Computed values

Crystal, Symmetry, System, Functional, Remark, Result
"the third transition state in the aqueous cleavage of the Ga-O bond of Ga(OH)2(H2O)-OZn(OH)(H2O)2 (a cluster model of an oxide of In, Ga, Zn or Sn, such as IGZO or ITO) by oxalic acid", -, "3 further explicit waters, etchant at 1 mol/L, a path on which the metal first binds the new group; at this point: H transfer", ωB97M-V/SMD//B3LYP-D4, -, Wiberg bond index of the Ga–O bond to the leaving group 0.34; central Ga atomic charge (IAO) 1.34 e; partial charge on the leaving oxygen from intrinsic atomic orbital analysis -0.79 e
monoclinic (P21/c) ZrO2 with La on 6.25% of cation sites and F on 3.12% of anion sites, -, "zero stress, one Zr30La2O62F2 special quasirandom structure (SQS)", DFT (LDA), not checked against measurements, mean optical dielectric constant 5.20
amorphous SiO2 surface with Si-CH3 species at an areal density of 4.1 nm⁻², -, "C atom (in CH3; bonded to 3 H, and to Si of the surface) of reacted InMe3 (split into C2H6In (on O) and CH3 (on Si)), adsorbate coverage of 0.69 per nm²", r2SCAN on r2SCAN+rVV10 geometries, "one small patch, and a learned potential made the glass; other products may be lower", "C Bader charge (ground state) -0.73 e; atoms-in-molecules (AIM) charge on C with the core vacancy present and its charge counted -1.44 e; ΔN_Bader of the adsorbate (core-hole state minus ground state, overestimates charge transfer) 0.21"
"Si-site S at the commensurate MoSi2(110)/TaN(0001) heterointerface, with tetragonal MoSi2 and N-terminated TaN of WC type", -, "one solute per 0.71 nm² of interface, lattice-matched at 4:9 surface cells with a 0.1° twist, mismatch strain of 2.8% and 2.5% taken up by TaN", DFT-PBEsol, "not checked against measurements; an idealized interface, with no sites tried inside the TaN", "E_seg,min (from a substitutional site in bulk MoSi2, negative if bound) -1.36 eV"
gas-phase EI fragmentation pathway RuCl2Br2 + e⁻ → RuCl2Br + Br⁺ + 2e⁻, -, -, PBE0-D3(BJ)//ωB97X-D3(BJ), not checked against measurements, thermodynamic threshold energy at 0 K 13.72 eV
gaseous NiCl2(AsH3), -, name: (arsine)dichloronickel, binary-encounter-Bethe (BEB) theory on Hartree-Fock orbitals with an ωB97M-V threshold, not checked against measurements; its ionization threshold is unsure; Hartree-Fock's electronic state may differ from DFT's, electron-impact TICS at 10 eV 0.0110 Å²; electron-impact TICS at 12 eV 0.234 Å²; electron-impact TICS at 15 eV 1.90 Å²; electron-impact TICS at 20 eV 5.20 Å²; electron-impact TICS at 30 eV 9.53 Å²; electron-impact TICS at 50 eV 13.0 Å²
glassy Ga2O3, -, "Ga atom (bonded to 4 O; to 5 O without the defect; 2.23 Å from the defect) at interstitial H (charge +1; as a hydroxyl; nearest metals Ga at 2.2 Å, Ga at 2.3 Å, Ga at 2.6 Å, Ga at 2.9 Å and Ga at 2.9 Å)", HSE06 on r2SCAN geometries, such values missed their lab check; a learned potential made the glass; includes a lasting rearrangement of the glass, quadrupole interaction constant C_Q of the ⁷¹Ga nucleus -20.7 MHz
molybdenum (Mo), "Im-3m, #229", "free-standing [111] NW (diameter 1.64 nm), 37 atoms per unit cell", RPBE on rescaled r2SCAN geometries, this method missed its lab check on elements' work functions, work function 4.20 eV
polar o-phase (Pca21) Hf0.5Zr0.5O2 (001) film with 8 layers of metal ions and vacuum on both sides, -, "2 F in place of one O at a substitution density of 2 per 26 Å² on each surface, polar axis [001], Hf and Zr occupying alternate planes, face polarity assigned from the original cut", one-shot HSE06 on r2SCAN+rVV10 orbitals and geometries, "not checked against measurements; the film left that phase as it relaxed, and what it became depends on the search", "slab excess energy over the bulk crystal and isolated HF and H2O at 0 K, divided by the combined area of both faces -1.576 J m-2; energy measured from bulk monoclinic (P21/c) and reservoirs of free HF and H2O at 0 K -258.5 meV per cation"
"bare Si(100), with buckled dimers (p(2×2)) versus amorphous Si3N4 with 4.3 NH2 and 4.3 NH per nm²", -, "initial uptake of PH3 with no inhibitor, precursor at 10 Pa", transition-state theory on r2SCAN+rVV10 (no better than guessing on published processes), "this method missed its lab check on sticking probabilities; first steps on ideal surfaces, not a film's selectivity; one patch of a glass that a learned potential made; the limits are for a further step that takes 1 s or no time; the slab has a lower form; this approach missed its lab check on selectivity; uptake on Si3N4 may be too low; uptake on bare Si may be too low", "log10 relative uptake rate (bare Si vs. Si3N4, 400 °C, lower limit) 9.8; log10 relative uptake rate (bare Si vs. Si3N4, 500 °C, lower limit) 7.5; log10 relative uptake rate (bare Si vs. Si3N4, 600 °C, lower limit) 5.3; upper bound on log10 of the ratio of the uptake rate on bare Si to that on Si3N4 at 400 °C 16.8; upper bound on log10 of the ratio of the uptake rate on bare Si to that on Si3N4 at 500 °C 16.7; upper bound on log10 of the ratio of the uptake rate on bare Si to that on Si3N4 at 600 °C 15.9"
amorphous InGaZnO4 with a low mass density of 5.53 g cm⁻³, -, "O atom (bonded to 2 In, 1 Ga and 1 Zn; 3.92 Å from the defect) at interstitial H (charge +1; as a hydroxyl; nearest metals Zn at 2.5 Å, In at 2.6 Å, In at 2.6 Å, In at 2.7 Å and Ga at 2.9 Å)", DFT-r2SCAN, such values missed their lab check; a learned potential made the glass, ¹⁷O quadrupolar coupling constant C_Q -3.30 MHz; asymmetry parameter η of the electric field gradient tensor 0.70
the gas-phase dissociation SF4Br → SF3Br + F, -, -, r2SCAN-D4//ωB97X-D3(BJ), "not checked against measurements; a species has a lower, rearranged form; the neutral has a lower form", bond dissociation energy (BDE) at 0 K 1.81 eV
α-alumina, "R-3c, #167", "C_{Al}-Hf_{Al} pair, charge +2, C3 symmetry, local vibrational mode: the highest of 2, 2-fold degenerate", DFT-r2SCAN, "its lab check passed, but had no case like this", harmonic isotope shift ν(¹³C) − ν(¹²C) for substitution of the defect C atom -41.0 1/cm
bare Ru(0001), -, "etch step SF6(g) → 3 F (each on 1 Ru) + SF3 (near the surface, with no covalent bond to it), where the SF3 is held as a cation (SF6 breaking its S-F bond), 1.01 nm² cell", r2SCAN+rVV10, -, ZPVE correction to the activation barrier from the adsorbed state -0.12 eV; ΔZPE of the transition state relative to the separated reactants -0.12 eV; ZPE correction to E_ads before reaction 0 eV; ZPVE correction to ΔE_rxn (product relative to separated reactants) -0.16 eV
aluminum nitride (AlN), -, "Sc_{Al}, neutral charge state, isotropic average", r2SCAN + T-matrix and Boltzmann transport, this method missed its lab check, n_defect for a 10% reduction in κ_L at 300 K 8.9e+18 cm⁻³; n_defect for a 50% reduction in κ_L at 300 K 1.6e+20 cm⁻³
the reaction cyclo[CCCH2CH2CCCH2CH2]* → cyclo[CCCH2CH2CCCH2CH]* + H* on Ir(211), -, -, harmonic transition-state theory on optB88-vdW//rev-vdW-DF2, the same calculation in rev-vdW-DF2 missed its lab check on barriers, base-10 logarithm of the forward reaction rate constant in s⁻¹ at 200 °C 7.1; base-10 logarithm of the forward reaction rate constant in s⁻¹ at 300 °C 8.1; base-10 logarithm of the forward reaction rate constant in s⁻¹ at 400 °C 8.9; log10 of the backward rate constant in site⁻¹ s⁻¹ at 300 °C and unit coverages 3.6
surface reaction SiH3Br(a) → SiH3(a) + Br(a) on the Si termination of hexagonal MoSi2(10-11), -, -, harmonic transition-state theory on rev-vdW-DF2, this method missed its lab check on barriers; the surface itself rearranges; the saddle is mainly another motion than the bond's breaking; further bonds break past the saddle, log10 of the backward rate constant in site⁻¹ s⁻¹ at 300 °C and unit coverages 1.4
"TiN (100), bare", -, "methoxytrimethylsilane adsorbed, 1.16 nm² periodic slab model", RPBE//r2SCAN+rVV10, not checked against measurements, molecular adsorption energy (negative if bound) 0.45 eV
bare Cu(111) slab, -, "full inhibitor layer of pyrrole (bound by pyrrole → C4H4N* + ½ H2), 1.48 nm² supercell, coverage of 4.0 molecules/nm²", r2SCAN+rVV10, the full layer is unfavourable at 200 °C and 100 Pa, mean carbon-copper bond length to the surface 2.24 angstrom; mean nitrogen-copper bond length to the surface 2.02 angstrom; mean Bader charge summed over the atoms of a molecule's largest adsorbed fragment -0.50 e; change in the cell's dipole moment from the uninhibited surface (positive if its positive end points outward) 0.38 e Å
t-hafnium oxide, -, Mo_{i}, r2SCAN with HSE06 band edges, a lower state may be missing; less sure for a partly filled d or f shell; a charge may not be stable; the host's gap may be too narrow, transition level ε(1+/2+) measured from the VBM 4.39 eV; transition level ε(1+/2+) measured down from the CBM 1.98 eV; transition level ε(0/1+) measured from the VBM 4.61 eV; transition level ε(0/1+) measured down from the CBM 1.76 eV
a 4-atom Sn cluster on W(110), -, unreacted with the surface, DFT-PBEsol, the same calculation in r2SCAN+rVV10 missed its lab check, energy of the heaped or upright form less the flat-lying form 1.56 eV
"interstitial Ca impurity in hydrogenated silicon nitride dielectric (amorphous SiN:H, [H] = 20 at.%)", -, mean of per-cell minimum-energy sites, DD-PBE0 on r2SCAN geometries, "not checked against measurements; the glass is a bond-switching model; the guest binds to a flaw of the glass in some cells; a charge between them is left out, as it didn't stay on the guest", transition level ε(0/2+) measured from the VBM 2.95 eV
gas-phase dissociative ionization e⁻ + Rh(allyl)(CO)2 → Rh(allyl)(CO) + CO⁺ + 2 e⁻, -, -, ωB97M-V//ωB97X-D3(BJ), not checked against measurements, thermodynamic threshold energy at 0 K 15.99 eV
zinc-blende GaAs, F-43m, "Br on As's site, charge +2, no free-carrier scattering, 1e20 defects/cm³", PBEsol (partly with r2SCAN force constants) + T-matrix and Boltzmann transport, the same calculation in r2SCAN missed its lab check on dopants that give free carriers; the defect's scattering is probably a little low, lattice thermal conductivity (LTC) at T = 200 K 30.6 W/(m K); lattice thermal conductivity (LTC) at T = 400 K 17.2 W/(m K); lattice thermal conductivity (LTC) at T = 600 K 11.9 W/(m K)